First-principles data

Al0.75Ga0.25N/In0.25Al0.75N on In0.25Al0.75N(0001) | HSE06+SOC | computed band gap of Al0.75Ga0.25N 4.36 eV
GaN/In0.3125Al0.4375Ga0.25N heterojunction, (0001) orientation, at the in-plane lattice constant of ZnO | HSE06+SOC | computed band gap of GaN 3.04 eV